DFT results

Au₃CaZn₃ (0001) [P6₃/m], 10.5 Å thin film / DFT-LDA (remark: doubtful) / mean density of states in a window of roughly ±0.2 eV centred on EF 0.296 states/eV per atom
Ba₂CoLa₂O₁₂Te₂ [R-3], neutral oxygen vacancy (VO) (next to 1 Te), 38-atom host supercell / r²SCAN / average outward displacement of the defect's nearest neighbors -0.003 angstrom / largest displacement of a host atom 0.501 angstrom
Co₃Cu₅ [R-3m] / r²SCAN / V/N 11.3 Å3/atom
Ni₂Se₃ [R-3c] / optB86b-vdW / mean density of states in a window of roughly ±0.4 eV centred on EF 0.602 states/eV per atom